First-principles data

We ran transition-state theory on rev-vdW-DF2//r2SCAN+rVV10 on the reaction O-H* + HfCpCl3 → O-HfCl3* + CpH (HfCpCl3 = trichloro(cyclopentadienyl)hafnium) at a full inhibitor layer of aniline (bound by aniline + OH* → C6H6N* + H2O; 4.2 per nm²) on a-HfO2 slab with 6.7 surface OH per nm² (cell footprint 1.19 nm², gas pressure set to 10 Pa) (remark: not checked against measurements; a surface atom is drawn up, over an unknown barrier; from a constrained structure, not a true saddle; one patch of a glass that a learned potential made; the final products' energy is unknown; the inhibitors move aside, over an unknown barrier; with estimated vibrations) and found that its log10 of the net turnover frequency in s⁻¹ at 150 °C, neglecting competing reactions is -38.6, its log10 of the net turnover frequency in s⁻¹ at 250 °C, neglecting competing reactions is -31.6 and its log10 of the net turnover frequency in s⁻¹ at 350 °C, neglecting competing reactions is -26.9.